First-principles data

| compound | case | method | remark | E_sol(Nb), monoclinic NbON consumed, monoclinic ZrO2 released [eV per Nb] |
|---|---|---|---|---|
| a free-standing (001) film of 6 cation layers cut from polar orthorhombic (Pca21) ZrO2 | polar axis c, 1×2 cell, with 2 × (OH⁻ added on the positive face and H⁺ added on the negative face), doped with 1 Nb for Zr and 1 N for O per 53 Å² cell, dopants in the outermost cation layer at the polarization's positive face | LDA on r2SCAN+rVV10 geometries | not checked against measurements; includes a lasting rearrangement of the host | -0.503 |